First-principles data

At the r2SCAN+rVV10 level, polar orthorhombic (Pca2_1) Hf₀.₅Zr₀.₅O₂, La on 3.12% of cation sites, Y on 3.12% of cation sites, compensating O vacancies on 1.56% of O sites (stress-free, one quasi-random Hf15Zr15LaYO63 cell) shows a mean atomic charge of La from Bader analysis of 2.12 e, a mean atomic charge of Hf from Bader analysis of 2.73 e, a mean atomic charge of Zr from Bader analysis of 2.69 e, a mean atomic charge of Y from Bader analysis of 2.25 e and a mean atomic charge of O from Bader analysis of -1.36 e.